mBEEF predicts that the (100) surface of SrCo2Ga2 (I4/mmm) (8.3 Å film) has a calculated band-gap energy of 0.00 eV. r²SCAN predicts that a neutral vacant As site in cubic InAs (#216) (supercell of 32 atoms) has a mean radial displacement of the defect's first coordination shell (positive outward) of -0.271 Å and a maximum change in position of a host atom of 0.271 Å. PBEsol predicts that the (100) surface of AuPb3 (I-42m) (9.0 Å film) has a density of states N(E) averaged over approximately EF ± 0.2 eV of 0.517 states/eV per atom. r²SCAN gives B replacing N in Sr4In2N (#141) (substituted fraction x = 1/4) (remark: doubtful: a missing or small moment may come from starting with too little spin, or none) an energy of substitution of 4.78 eV. HSE06 gives an ordered CsCuS0.5Se0.5(010) slab (#38) (film thickness 10.7 Å) an electron affinity χ of 1.07 eV. r²SCAN+D3(BJ) gives a neutral vacant As site (next to 2 B and 2 Ga) in Ga3BN2As2 (#8) (32-atom supercell, elemental reference states) a formation energy of 2.64 eV. optB86b-vdW gives an AgZnGaSe3(010) slab (#8) (film thickness 10.0 Å) (remark: doubtful: it includes the strain energy of another functional's geometry) a surface formation energy of 0.42 J m⁻². mBEEF predicts that Se substituting for Ag in chalcopyrite AgGaS2 (I-42d) (1 in 8) (remark: doubtful: it includes the strain energy of another functional's geometry) has an energy of substitution of 2.30 eV.